First-principles data

orthorhombic NbMo$_2$ (Fmmm) by LDA → density of states within about 0.2 eV of the Fermi level 0.527 states/eV per atom, mean Fermi velocity 8.227 10⁵ m/s
tetragonal Sc$_2$Hf$_2$BiSb (I4mm) by PBEsol → density of states within about 0.2 eV of the Fermi level 0.920 states/eV per atom
orthorhombic Sr$_2$NiP (Amm2), same cell size and shape as Ca$_2$NiP by HSE06 → density of states within about 0.2 eV of the Fermi level 0.502 states/eV per atom, mean Fermi velocity 3.359 10⁵ m/s
monoclinic Hf$_4$CO (P2/m) by WC → density of states within about 0.2 eV of the Fermi level 0.794 states/eV per atom
tetragonal SrZnGaGe$_2$ (I$\bar{4}$m2), same cell size and shape as SrMgGaGe$_2$ by optB86b-vdW → density of states within about 0.2 eV of the Fermi level 0.365 states/eV per atom
cubic ScZrRhCu (F$\bar{4}$3m), +0.75% (001) biaxial strain by PBEsol → density of states within about 0.2 eV of the Fermi level 0.752 states/eV per atom, mean Fermi velocity 3.893 10⁵ m/s, energy relative to the unstrained cell 0.792 meV/atom, mean in-plane stress, positive in tension 1.027 GPa
orthorhombic Ba$_2$CuO$_3$ (Immm), -0.5% uniaxial strain parallel to [001] by PBEsol → density of states within about 0.2 eV of the Fermi level 0.115 states/eV per atom, energy relative to the unstrained cell 0.172 meV/atom, uniaxial stress, positive in tension -0.673 GPa
monoclinic HfMoGe$_4$ (C2/m) by PBEsol → density of states within about 0.2 eV of the Fermi level 0.301 states/eV per atom, shear modulus (Hill average) 109.8 GPa, Young's modulus (Hill average) 262.9 GPa, Poisson's ratio (Hill average) 0.197, longitudinal speed of sound in a polycrystal 5.474 km/s, transverse speed of sound in a polycrystal 3.363 km/s
tetragonal NbTiSi (I4/mmm) by PBEsol → density of states within about 0.2 eV of the Fermi level 0.657 states/eV per atom, shear modulus (Hill average) 88.65 GPa, Young's modulus (Hill average) 227.6 GPa, elastic constant C11 244.4 GPa, elastic constant C12 160.1 GPa, elastic constant C13 106.4 GPa
L10 PtPd by HSE06 → density of states within about 0.2 eV of the Fermi level 1.141 states/eV per atom, mean Fermi velocity 4.635 10⁵ m/s
hexagonal ScCo$_3$B$_2$ (P6/mmm), +1% uniaxial strain parallel to [11$\bar{2}$0] by WC → density of states within about 0.2 eV of the Fermi level 0.513 states/eV per atom
tetragonal CaNi$_2$Zn$_2$ (I4/mmm) by r²SCAN → density of states within about 0.2 eV of the Fermi level 0.449 states/eV per atom